Simulation summary

Compound & Symmetry & Case & Theory & Remark & Result \\
\hline
alpha-quartz O2Si & - & complex formed by fluorine substituting for oxygen and interstitial fluorine, q = 0 & DFT (r2SCAN) & such values missed their lab check & initial-state O 1s binding-energy shift from the perfect crystal (one atom 3.7 Å from the defect's centre, the higher in value of 2 sorts there) -0.14 eV; initial-state O 1s binding-energy shift from the perfect crystal (one atom 4.2 Å from the defect's centre, the lower in value of 2 sorts there) -0.22 eV; initial-state O 1s binding-energy shift from the perfect crystal (one atom 4.2 Å from the defect's centre, the higher in value of 2 sorts there) 0.18 eV; initial-state O 1s binding-energy shift from the perfect crystal (one atom 4.4 Å from the defect's centre) 0.09 eV; initial-state O 1s binding-energy shift from the perfect crystal (one atom 4.5 Å from the defect's centre) -0.15 eV \\
monoclinic HfO2 & P21/c & F on O's site next to interstitial N, charge 0, on the O site with 3 Hf at 2.04 to 2.14 Å & DFT (r2SCAN) & such values missed their lab check & initial-state O 1s binding-energy shift from the perfect crystal (one atom 3.8 Å from the defect's centre, the lower in value of 2 sorts there) -0.04 eV; initial-state O 1s binding-energy shift from the perfect crystal (one atom 3.8 Å from the defect's centre, the higher in value of 2 sorts there) 0.08 eV; initial-state O 1s binding-energy shift from the perfect crystal (one atom 4.2 Å from the defect's centre) -0.08 eV; initial-state O 1s binding-energy shift from the perfect crystal (one atom 4.8 Å from the defect's centre) 0.16 eV; initial-state O 1s binding-energy shift from the perfect crystal (one atom 5.5 Å from the defect's centre) 0.19 eV \\